Simulation summary

Crystal & Symmetry & Case & Functional & E_surf [J m-2] \\
\hline
Sc2Ti2O7 & C2/m & (021) surface & r²SCAN+rVV10 & 1.25 \\
Mg5Te4S & I-4m2 & (118) surface & r²SCAN+rVV10 & 0.55 \\